Formula, System, Functional, Remark, Energy relative to the wurtzite phase [meV per formula unit]
rock salt Al0.75Sc0.25N with C on 4.17% of the anion sites and O on 4.17% of the anion sites, "no applied stress, one SQS realization with cell contents Al₃₆Sc₁₂C₂N₄₄O₂", DFT-PBEsol, the same calculation in r2SCAN+rVV10 missed its lab check, 91.2